formula, system, theory, remark, result
amorphous gallium zinc oxide with an atomic Ga:Zn ratio of 1:5, "O atom (neighbours Ga at 1.89 Å (which has 4 O), Zn at 1.89 Å (3 O), Zn at 2.01 Å (4 O), Zn at 2.06 Å (4 O)), undefected host, quenched structure no. 2", DFT-r2SCAN, not checked against measurements; a learned potential made the glass, initial-state O 1s binding-energy shift (relative to its element's mean in the defect-free film) 0.57 eV
amorphous InGaZnO4 of low density (4.75 g/cm³), "O atom (bonded to 3 In; 3.11 Å from the defect) at interstitial H (charge -1; as H on metal; nearest metals Ga at 1.6 Å, Zn at 2.1 Å, Ga at 3.2 Å, Zn at 3.4 Å and In at 3.7 Å)", DFT-r2SCAN, "not checked against measurements; a learned potential made the glass; usually not the lowest form at this charge; without the cell's charged background, about 0.2 eV higher per unit of positive charge; with the core hole its sign may differ", initial-state O 1s binding-energy shift (relative to its element's mean in the defect-free film) -0.39 eV; initial-state O 1s binding-energy shift (relative to the same atom without the defect) -0.08 eV
amorphous In-Ga-Zn-O (In:Ga:Zn = 1:3:6), "O atom (bonded to 1 Ga and 3 Zn; 2.99 Å from the defect) at an O vacancy holding two H (charge 0; as two H on metals; the missing O was bonded to 1 Ga and 3 Zn; nearest metals Ga at 1.9 Å, Zn at 2.0 Å, Zn at 2.0 Å, Zn at 2.3 Å and Ga at 3.4 Å)", DFT-r2SCAN, not checked against measurements; a learned potential made the glass; with the core hole its sign may differ, initial-state O 1s binding-energy shift (relative to its element's mean in the defect-free film) -0.33 eV; initial-state O 1s binding-energy shift (relative to the same atom without the defect) 0.09 eV
amorphous In-Ga-Zn oxide (In:Ga:Zn = 1:2:1), "O atom (bonded to 2 In and 2 Ga; 2.84 Å from the defect) at interstitial H (charge -1; as H on metal; nearest metals Zn at 1.6 Å, In at 2.2 Å, Ga at 2.2 Å, Ga at 3.3 Å and Zn at 3.6 Å)", DFT-r2SCAN, "not checked against measurements; a learned potential made the glass; usually not the lowest form at this charge; includes a lasting rearrangement of the glass; without the cell's charged background, about 0.2 eV higher per unit of positive charge; with the core hole its sign may differ", initial-state O 1s binding-energy shift (relative to its element's mean in the defect-free film) -0.17 eV; initial-state O 1s binding-energy shift (relative to the same atom without the defect) 0.20 eV